Computed values

1. Na3ScF6 (R3, #146): r2SCAN computed minimum direct band gap 7.86 eV
2. Cs2FeF4 (I4/mmm, #139): r2SCAN+U computed minimum direct band gap 3.45 eV